crystal, space group, theory, result
As2Te2S, P-1, r²SCAN+rVV10, calculated smallest direct gap 0.59 eV; calculated SOC-corrected band gap 0.42 eV
Ni3Pd4, C2/m, r²SCAN, Bader partial charge averaged over Ni sites 0.29 e; Bader partial charge averaged over Pd sites -0.22 e